1. orthorhombic carbon disulfide (#64), -0.8% biaxial strain parallel to (001): CAM-B3LYP calculated direct band gap 7.069 eV, median photon energy of the optical transitions 8.464 eV
2. Pb2MgSi2O7 (P-421m), on the lattice of Ca2MgSi2O7: GGA-PBEsol calculated direct band gap 2.562 eV
3. monoclinic C2H2Cl4 (#14): evGW0@r²SCAN calculated direct band gap 9.048 eV
4. AgBC4N4 (P-43m): GGA-PBEsol calculated direct band gap 4.269 eV
5. tetragonal MgCdSn2Sb4 (#82), at the lattice parameters of MgZnSn2Sb4: AM05 calculated direct band gap 0.165 eV
6. NaLiWO4 (I-4): HSE06 calculated direct band gap 6.801 eV
7. trigonal Ca3Au2Hg2Sb4 (#164): CAM-B3LYP calculated direct band gap 1.421 eV
8. triclinic C26H26Cl2N2S3 (#2): HSE06+D3(BJ) calculated direct band gap 1.554 eV